{"formula": "amorphous InGaZnO4 of low density (5.24 g/cm³)", "case": "H that isn't a hydroxyl's at an O vacancy holding one H (charge 0; with one electron trapped on metals)", "xc": "HSE06 on r²SCAN geometries", "remark": "not checked against measurements; a learned potential made the glass; such forms are almost never the stable ones; some sites may ionize in a larger cell; some sites aren't minima in HSE06", "⟨a_iso(¹H)⟩ over 14 sites [MHz]": 48, "¹H isotropic hyperfine coupling a_iso (lowest of 14 sites) [MHz]": 4, "¹H isotropic hyperfine parameter (upper end of the range over 14 sites) [MHz]": 138, "site-to-site variation in the isotropic ¹H hyperfine coupling (1σ, 14 sites) [MHz]": 42}